* NH3(ads) on clean Ir(111), adsorbed without dissociation, 0.98/nm²: RPBE shortest bond from adsorbate N to surface Ir 2.19 angstrom